Calculated properties

According to py-sc-fermi, on r²SCAN's energies with HSE06's band edges, Na2ZnGeO4 in Pc (remark: for the dopant alone) has a common logarithm of the number of conduction electrons per cubic centimetre at 300 K of 5.2 and a Fermi level position below the conduction band minimum at 300 K of 0.81 eV.
According to py-sc-fermi, on r²SCAN's energies with HSE06's band edges, GeO in P212121 has a common logarithm of the number of conduction electrons per cubic centimetre at 300 K of 11.0, a Fermi level position below the conduction band minimum at 300 K of 0.48 eV and a log₁₀ of the number of donor atoms incorporated in the lattice per cubic centimeter of 19.1.